A C atom (bonded to 1 C at 1.57 Å and 3 Si at 1.91 to 1.96 Å; 1.7 Å from the defect's centre; 5.2 Å into the 4H-SiC from the interface) at a Si vacancy (charge +1; spin moment 1 μB; 5.3 Å into the 4H-SiC from the interface) in a stack of SiO2 on 4H-SiC(11-20) was studied in HSE06 (remark: one small model of the interface; atoms move off their sites), where its ground-state IAO charge of C equals -0.75 e.
An added C atom (bonded to 3 O at 1.24 to 1.32 Å; 1.6 Å into the amorphous InGaZn4O7 from the interface) at C on O's site with added H (charge +7; 2.8 Å into the amorphous InGaZn4O7 from the interface) in a stack of amorphous InGaZn₄O₇ capped with amorphous Al₂O₃ was studied in HSE06 (remark: one small model of the interface; includes a wider rearrangement of the stack; an unsure alignment; atoms move off their sites), where its ground-state IAO charge of C equals 0.71 e.